La2Zn6In (P-3m1)
functional: r2SCAN
dNN(Zn–Zn): 2.58 angstrom
NN Zn–In separation: 2.83 angstrom
NN La–Zn separation: 3.20 angstrom

Mg2IrB6 (Pbam)
functional: r2SCAN
dNN(B–B): 1.71 angstrom
NN Ir–B separation: 2.26 angstrom
NN Mg–B separation: 2.44 angstrom

MnGa2Br2Cl6 (C2/m)
functional: r2SCAN+U+rVV10
NN Ga–Cl separation: 2.21 angstrom
NN Ga–Br separation: 2.27 angstrom
NN Mn–Cl separation: 2.55 angstrom

HfCoIrZn (F-43m)
functional: r2SCAN
NN Co–Zn separation: 2.67 angstrom
NN Hf–Co separation: 2.67 angstrom
NN Hf–Ir separation: 2.67 angstrom

YbCr2Si2 (I4/mmm)
functional: r2SCAN
dNN(Si–Si): 2.36 angstrom
NN Cr–Si separation: 2.50 angstrom
NN Yb–Si separation: 3.04 angstrom

Eu2AtBr3 (P63mc)
functional: r2SCAN+rVV10
NN Eu–Br separation: 3.01 angstrom
NN Eu–At separation: 3.32 angstrom

calcite CaCO3
functional: r2SCAN
NN C–O separation: 1.29 angstrom
NN Ca–O separation: 2.36 angstrom

EuGa2As2O7 (R32)
functional: r2SCAN
NN Ga–O separation: 1.77 angstrom
NN As–O separation: 1.79 angstrom
NN Eu–O separation: 2.57 angstrom

PaI3Cl (C2/m)
functional: r2SCAN+rVV10
NN Pa–Cl separation: 2.75 angstrom
NN Pa–I separation: 2.93 angstrom

NbNiRh2 (P4/mmm)
functional: r2SCAN
NN Nb–Rh separation: 2.67 angstrom
NN Ni–Rh separation: 2.67 angstrom

KTlOs2O8 (C2/m)
functional: r2SCAN
NN Os–O separation: 1.73 angstrom
NN K–O separation: 2.76 angstrom
NN Tl–O separation: 2.80 angstrom

RaNpO3 (Imma)
functional: r2SCAN
NN Np–O separation: 2.25 angstrom
NN Ra–O separation: 2.83 angstrom

Co3RuIr4 (P4/mmm)
functional: r2SCAN
NN Co–Ir separation: 2.57 angstrom
NN Ru–Ir separation: 2.67 angstrom

Rb3Au3Sb2 (R-3m)
functional: r2SCAN+rVV10
NN Au–Sb separation: 2.67 angstrom
dNN(Rb–Rb): 3.49 angstrom
NN Rb–Sb separation: 3.59 angstrom

CsKPuBr6 (Cc)
functional: r2SCAN+U
NN Pu–Br separation: 2.76 angstrom
NN K–Br separation: 3.47 angstrom
NN Cs–Br separation: 3.64 angstrom

C8H16N4S2 (C2/c)
functional: r2SCAN+rVV10
NN H–N separation: 1.02 angstrom
NN C–H separation: 1.09 angstrom
NN C–N separation: 1.31 angstrom
NN C–S separation: 1.67 angstrom

Sc6Sn2B (Fm-3m)
functional: r2SCAN
NN Sc–B separation: 2.29 angstrom
NN Sc–Sn separation: 3.24 angstrom

YCu4In6 (I-42m)
functional: r2SCAN
dNN(Cu–Cu): 2.52 angstrom
NN Cu–In separation: 2.55 angstrom
NN Y–In separation: 3.28 angstrom

LiFeHP2O7 (P-1)
functional: r2SCAN+U
NN H–O separation: 1.02 angstrom
NN P–O separation: 1.50 angstrom
NN Li–O separation: 1.96 angstrom
NN Fe–O separation: 2.00 angstrom

Ca5Pd6P6 (Pmma)
functional: r2SCAN
dNN(P–P): 2.21 angstrom
NN Pd–P separation: 2.32 angstrom
NN Ca–Pd separation: 3.05 angstrom
NN Ca–P separation: 3.08 angstrom

C11H10N2O2S2 (P-1)
functional: r2SCAN+rVV10
NN C–H separation: 1.08 angstrom
NN C–O separation: 1.24 angstrom
dNN(N–N): 1.27 angstrom
NN C–N separation: 1.36 angstrom
dNN(C–C): 1.38 angstrom
NN C–S separation: 1.70 angstrom

CeY2S3 (Immm)
functional: r2SCAN
NN Y–S separation: 2.76 angstrom
NN Ce–S separation: 2.81 angstrom

Rb4U3SnS12 (Im-3m)
functional: r2SCAN+rVV10
NN U–S separation: 2.46 angstrom
NN Sn–S separation: 2.70 angstrom
NN Rb–S separation: 3.65 angstrom

Ca3Pt4Zn4 (Immm)
functional: r2SCAN
NN Pt–Zn separation: 2.55 angstrom
NN Ca–Pt separation: 3.01 angstrom